Calculated properties

β-silicon nitride (space group P63/m), C_N defect, site: N, Wyckoff 2c (3-fold axis), charge state: -1; GGA-PBEsol; distance from C to Si (the 3 nearest Si) 1.74 Å; stretching force constant between C and Si (the 3 nearest Si) 21.9 eV/Å²
diamond cubic silicon, C_i defect, uncharged; HSE06 (remark: rough, as its electronic state depends on the k-points); distance from C to Si (the nearest Si) 1.73 Å; distance from C to Si (the 2nd to 3rd nearest Si) 1.81 Å